Formula & Space group & Case & Method & Remark & Result \\
\hline
elemental silicon & - & substitutional antimony paired with substitutional selenium, minimum-energy configuration at every charge state & r²SCAN & - & relaxation volume ΔV_rel of the +1 charge state, Fermi energy at the valence band edge 16.4 Å^3; defect relaxation volume in charge state +1 at E_F = E_CBM 13.6 Å^3; rate of change of the formation energy with equibiaxial tensile strain in (001), charge +1, Fermi level at the top of the valence band -126 meV/%; strain sensitivity of the defect formation energy under [110] uniaxial tensile stress, signed minimum over orientations (q = +1, Fermi level at VBM) -96 meV/%; upper limit over orientations of the formation energy vs. tensile strain slope, uniaxial stress along [110], charge +1, Fermi energy at the valence band edge -22 meV/% \\
hexagonal La2O3 & P-3m1 & Y on La's site next to Zr on La's site, in its lowest form at each charge & r²SCAN & not checked against measurements & relaxation volume ΔV_rel of the +1 charge state, Fermi energy at the valence band edge -9.5 Å^3; defect relaxation volume in charge state +1 at E_F = E_CBM -9.2 Å^3; rate of change of the formation energy with equibiaxial tensile strain in (001), charge +1, Fermi level at the top of the valence band 234 meV/%; strain sensitivity of the defect formation energy under [100] uniaxial tensile stress, signed minimum over orientations (q = +1, Fermi level at VBM) 41 meV/%; upper limit over orientations of the formation energy vs. tensile strain slope, uniaxial stress along [100], charge +1, Fermi energy at the valence band edge 46 meV/% \\
hafnium zirconate & No. 7 & substitutional silicon impurity at the hafnium site paired with a substitutional silicon impurity at the hafnium site, ordered alloy, lowest-energy configuration for each charge state & r²SCAN & not checked against measurements & defect relaxation volume for q = 0 -8.5 Å^3; dE_f/dε for biaxial strain in the (001) plane, tension positive, q = 0 -24 meV/%; slope of defect formation energy vs. axial tensile strain, uniaxial stress in the [100] direction, q = 0 -114 meV/% \\
Cu3Al & Pmmn & interstitial C next to a vacancy of Cu, vacancy on the 2b Cu site, with the a axis shorter than b & r²SCAN & - & relaxation volume in a 192-site supercell 4.4 Å^3; distance from the point-defect atom to the closest copper atom 1.92 Å; distance from the C defect atom to the center of the vacant site 1.66 Å; Q_Bader(C), defect atom -1.88 e \\
molybdenum monocarbide & No. 187 & interstitial fluorine diffusion, fluorine substitutes for and ejects a lattice carbon atom during migration, bottleneck saddle for 3D percolation, 4 Mo and 3 C around F, host C pushed off the lattice sites & r²SCAN & rough, from a coarse k-mesh & defect relaxation volume 10.8 Å^3 \\
α-quartz germanium(IV) oxide & No. 152 & interstitial nickel atom, ground-state configuration along the migration path & HSE06 & a rival form or path lies close; not checked against measurements & relaxation volume ΔV_rel of the +2 charge state, Fermi energy at the valence band edge 0.1 Å^3; defect relaxation volume in charge state +2 at E_F = E_CBM 18.0 Å^3 \\
hafnon (hafnium(IV) silicate) & - & silicon on the hafnium site paired with a hafnium-site vacancy, minimum-energy configuration at every charge state & r²SCAN & not checked against measurements & defect relaxation volume for q = 0 4.1 Å^3 \\
aluminium nitride & - & substitutional lithium impurity at the aluminum site paired with a substitutional silicon impurity at the aluminum site, minimum-energy configuration at every charge state & HSE06 & not checked against measurements & relaxation volume ΔV_rel of the -1 charge state, Fermi energy at the valence band edge -0.5 Å^3; defect relaxation volume in charge state -1 at E_F = E_CBM -7.5 Å^3; rate of change of the formation energy with equibiaxial tensile strain in (001), charge -1, Fermi level at the top of the valence band -115 meV/%; strain sensitivity of the defect formation energy under [100] uniaxial tensile stress, signed minimum over orientations (q = -1, Fermi level at VBM) -53 meV/%; upper limit over orientations of the formation energy vs. tensile strain slope, uniaxial stress along [100], charge -1, Fermi energy at the valence band edge -33 meV/% \\
α-quartz silicon(IV) oxide & No. 154 & substitutional magnesium impurity at the silicon site paired with an interstitial lithium atom, minimum-energy configuration at every charge state & r²SCAN & the spin is unsure; not checked against measurements & relaxation volume ΔV_rel of the +1 charge state, Fermi energy at the valence band edge 21.5 Å^3; defect relaxation volume in charge state +1 at E_F = E_CBM 36.4 Å^3 \\
rhombohedral lanthanum aluminium oxide & No. 167 & interstitial bromine atom, ground-state configuration along the migration path & HSE06 & rough, as the host's stress is far from linear; a rival form or path lies close; not checked against measurements & relaxation volume ΔV_rel of the -1 charge state, Fermi energy at the valence band edge 34.3 Å^3; defect relaxation volume in charge state -1 at E_F = E_CBM 35.7 Å^3 \\
C & Fd-3m & Ge on C's site next to N on C's site, in its lowest form at each charge & HSE06 & - & defect relaxation volume for q = 0 12.2 Å^3; minimum dE_f/dε over defect orientations for biaxial tensile strain in the (001) plane, charge state 0 -682 meV/%; biaxial strain coefficient of the defect formation energy ((001) plane, tensile positive), highest value over all orientations, charge state 0 -524 meV/%; lowest slope of formation energy vs. tensile strain among defect orientations, uniaxial stress along [110], charge 0 -426 meV/%; highest slope of formation energy vs. tensile strain among defect orientations, uniaxial stress along [110], charge 0 -244 meV/% \\
zinc telluride & - & substitutional phosphorus impurity at the tellurium site paired with a zinc-site vacancy, minimum-energy configuration at every charge state & HSE06 & not checked against measurements & relaxation volume ΔV_rel of the -1 charge state, Fermi energy at the valence band edge -11.4 Å^3; defect relaxation volume in charge state -1 at E_F = E_CBM -28.9 Å^3; minimum dE_f/dε over defect orientations for biaxial tensile strain in the (001) plane, q = -1, E_F at the VBM -6 meV/%; maximum dE_f/dε over defect orientations for biaxial tensile strain in the (001) plane, q = -1, E_F at the VBM 107 meV/%; strain sensitivity of the defect formation energy under [110] uniaxial tensile stress, signed minimum over orientations (q = -1, Fermi level at VBM) -12 meV/%; upper limit over orientations of the formation energy vs. tensile strain slope, uniaxial stress along [110], charge -1, Fermi energy at the valence band edge 71 meV/% \\
β-gallium sesquioxide & - & substitutional calcium impurity at the gallium site paired with a substitutional germanium impurity at the gallium site, minimum-energy configuration at every charge state & DD-r2SCAN & not checked against measurements & defect relaxation volume for q = 0 11.2 Å^3; dE_f/dε for biaxial strain in the (001) plane, tension positive, q = 0 -224 meV/%; slope of defect formation energy vs. axial tensile strain, uniaxial stress in the [100] direction, q = 0 -50 meV/% \\
gallium mononitride & - & substitutional iron impurity at the gallium site paired with a substitutional germanium impurity at the gallium site, minimum-energy configuration at every charge state & r²SCAN & not checked against measurements & defect relaxation volume for q = 0 1.8 Å^3; dE_f/dε for biaxial strain in the (001) plane, tension positive, q = 0 -38 meV/%; lowest slope of formation energy vs. tensile strain among defect orientations, uniaxial stress along [100], charge 0 -25 meV/%; highest slope of formation energy vs. tensile strain among defect orientations, uniaxial stress along [100], charge 0 -2 meV/% \\
zinc monoxide & - & interstitial sulfur atom, ground-state configuration along the migration path & r²SCAN & a rival form or path lies close; not checked against measurements & relaxation volume ΔV_rel of the +2 charge state, Fermi energy at the valence band edge 28.4 Å^3; defect relaxation volume in charge state +2 at E_F = E_CBM 31.7 Å^3 \\
CuAu-type InGaAs2 & - & indium on the arsenic site, ordered alloy, lowest-energy configuration for each charge state & r²SCAN & the spin is unsure; not checked against measurements & relaxation volume ΔV_rel of the +1 charge state, Fermi energy at the valence band edge 15.1 Å^3; defect relaxation volume in charge state +1 at E_F = E_CBM 30.5 Å^3; rate of change of the formation energy with equibiaxial tensile strain in (001), charge +1, Fermi level at the top of the valence band -68 meV/%; lower limit over orientations of the formation energy vs. tensile strain slope, [100] uniaxial stress in the tetragonal setting, charge +1, Fermi energy at the valence band edge -112 meV/%; upper limit over orientations of the formation energy vs. tensile strain slope, [100] uniaxial stress in the tetragonal setting, charge +1, Fermi energy at the valence band edge 45 meV/% \\